First-principles data

Crystal	Symmetry	Case	Method	Remark	Result
Tl2GeCl3I3	R3m	-	rev-vdW-DF2	-	volume 32.5 Å³ per atom
monoclinic BaO6SrZr2	Cm	on the lattice of BaSrTi2O6	PBEsol	doubtful	hole mass (harmonic mean over directions) 0.641 m_e
monoclinic Bi2Ge2Te5	Cm	-	LDA	doubtful: the gap is so narrow that the bands may be crossed or inverted	computed band gap 0.03 eV
WMoSe4	P21/m	+2.4% uniaxial strain along [100]	SevenNet-l3i5+D3(BJ) (machine-learned potential)	-	volume 20.5 Å³ per atom